Simulation summary

At the r2SCAN+rVV10 level, C14H15AlBCl4NO2 (P-1) shows a calculated minimum direct energy gap of 3.33 eV.
At the HSE06 level, Cd2MgRb3Br9 (P-3m1) shows a calculated minimum direct energy gap of 2.73 eV, a calculated Eg^SOC of 2.46 eV and a calculated SOC-corrected minimum direct gap of 2.57 eV.
At the HSE06 level, BeCaNaSi2O6F (P212121) shows a calculated minimum direct energy gap of 7.40 eV and a calculated Eg^SOC of 7.30 eV.
At the r2SCAN level, BiRuSb (P21/c) shows a calculated minimum direct energy gap of 0.30 eV and a calculated Eg^SOC of 0.16 eV.
At the HSE06 level, ThRbBS4 (P21/m) shows a calculated minimum direct energy gap of 3.39 eV, a calculated Eg^SOC of 3.17 eV and a calculated SOC-corrected minimum direct gap of 3.38 eV.
At the r2SCAN level, Pb2IF3 (Cmcm) shows a calculated minimum direct energy gap of 3.47 eV and a calculated Eg^SOC of 2.91 eV.
According to HSE06, NbRb2Se3 (P-1) has a calculated minimum direct energy gap of 2.04 eV and a calculated Eg^SOC of 1.89 eV.
According to HSE06, BaSnO6H6 (P21/c) has a calculated minimum direct energy gap of 5.69 eV, a calculated Eg^SOC of 5.64 eV and a calculated SOC-corrected minimum direct gap of 5.68 eV.
According to HSE06, NaSrVF6 (P312) has a calculated minimum direct energy gap of 3.75 eV.
According to HSE06, NiRh2Se4 (C2/m) has a calculated minimum direct energy gap of 0.70 eV.
At the HSE06 level, CaAlO4B (Ccc2) shows a calculated minimum direct energy gap of 6.59 eV and a calculated Eg^SOC of 6.59 eV.
According to HSE06, Sc2SiO5 (I41/amd) has a calculated minimum direct energy gap of 4.62 eV and a calculated Eg^SOC of 4.52 eV.